Simulation summary

formula; system; theory; remark; result
Σ3 (112) symmetric tilt grain boundary about the [1-10] axis in CsCl-type NiAl, with Mg substituting for Ni; GB solute coverage = 4.98 atoms nm⁻²; r2SCAN + Landauer transport; "this method missed its lab check on pure metals' clean boundaries; the solute changed the boundary's structure; may not be converged"; "change in specific resistance relative to the clean grain boundary 0.131 fΩ m²; resistance-area product 0.422 fΩ m²; mean electron reflection probability 30.6 %; Landauer conductance per unit cross-sectional area 0.7264 ×10¹⁵ S/m²"
Mn at the Σ7 (21-30)[0001] STGB of Ru (hcp); occupying Ru lattice sites, 3.28 solutes per nm²; PBEsol + Landauer transport; "the same calculation in r2SCAN missed its lab check on pure metals' clean boundaries; what a magnetic solute adds depends strongly on the functional; may not be converged"; "change in specific resistance relative to the clean grain boundary 0.146 fΩ m²; resistance-area product 0.725 fΩ m²; mean electron reflection probability 51.4 %; Landauer conductance per unit cross-sectional area 0.7085 ×10¹⁵ S/m²"
P at the Σ3(112)[1-10] symmetric tilt GB in fcc Ir; interstitial, 5.52 solute atoms/nm²; LAK + Landauer transport; "the same calculation in r2SCAN missed its lab check on pure metals' clean boundaries; the solute changed the boundary's structure; may not be converged"; "change in specific resistance relative to the clean grain boundary 0.124 fΩ m²; resistance-area product 0.727 fΩ m²; mean electron reflection probability 58.8 %; Landauer conductance per unit cross-sectional area 0.8092 ×10¹⁵ S/m²"
H at the Σ13 (510)[001] symmetric tilt grain boundary in bcc Mo; interstitial, 3.95 solute atoms per nm²; r2SCAN + Landauer transport; "this method missed its lab check on pure metals' clean boundaries; may not be converged"; "change in specific resistance relative to the clean grain boundary -0.069 fΩ m²; resistance-area product 0.519 fΩ m²; mean electron reflection probability 39.1 %; Landauer conductance per unit cross-sectional area 0.7531 ×10¹⁵ S/m²"
interstitial O at the asymmetric 104° grain boundary (2 -3 5)/(-1 0 -1) in MnP-type NiSi; site ranked 19 of 156 from the most stable by a learned potential, 0.79 solute atoms per nm²; r2SCAN + Landauer transport; "this method missed its lab check on pure metals' clean boundaries; may depend on the cell's size; may not be converged"; "change in specific resistance relative to the clean grain boundary 0.11 fΩ m²; resistance-area product 2.05 fΩ m²; ⟨R⟩ for electrons impinging from the (2 -3 5) grain 53.4 %; ⟨R⟩ for electrons impinging from the (-1 0 -1) grain 56.8 %; Landauer conductance per unit cross-sectional area 0.2693 ×10¹⁵ S/m²"
Ta at the Σ9 (221)[1-10] symmetric tilt boundary in face-centred cubic Cu; occupying Cu lattice sites, 2.61 solutes per nm²; LAK + Landauer transport; "the same calculation in r2SCAN missed its lab check on pure metals' clean boundaries; may not be converged"; "change in specific resistance relative to the clean grain boundary 0.546 fΩ m²; resistance-area product 0.800 fΩ m²; mean electron reflection probability 47.7 %; Landauer conductance per unit cross-sectional area 0.5958 ×10¹⁵ S/m²"
asymmetric (-5 -3 4)/(-3 2 1) boundary between θ-CuAl2 grains misoriented by 31° with carbon in interstitial boundary sites; stability rank 31 (of 95 sites, from the most stable down) by ML interatomic potential, 0.91 solute atoms per nm² of area; PBEsol + Landauer transport; the same calculation in r2SCAN missed its lab check on pure metals' clean boundaries; "change in specific resistance relative to the clean grain boundary 0.124 fΩ m²; resistance-area product 1.06 fΩ m²; ⟨R⟩ for electrons impinging from the (-5 -3 4) grain 51.6 %; ⟨R⟩ for electrons impinging from the (-3 2 1) grain 50.1 %; Landauer conductance per unit cross-sectional area 0.4814 ×10¹⁵ S/m²"
Mn at the Σ5 (310)[001] symmetric tilt grain boundary in fcc Rh; substituting for Rh, 1.09 solute atoms per nm²; PBEsol + Landauer transport; "the same calculation in r2SCAN missed its lab check on pure metals' clean boundaries; what a magnetic solute adds depends strongly on the functional; may not be converged"; "change in specific resistance relative to the clean grain boundary -0.013 fΩ m²; resistance-area product 0.531 fΩ m²; mean electron reflection probability 55.5 %; Landauer conductance per unit cross-sectional area 1.046 ×10¹⁵ S/m²"